First-principles data

compound	system	functional	length of the new Si-F bond in the product [Å]	length of the new O-C bond in the product [Å]
hydroxylated α-cristobalite SiO₂(101) (4.9 OH/nm², single silanols)	etch step (*O)2SiF2 + CH2F2(g) → (*O)SiF3 + *OCH2F (CH2F2 breaking the Si-O back bond; once the site has reacted with 1 HF), 1.63 nm² supercell	r2SCAN+rVV10	1.57	1.41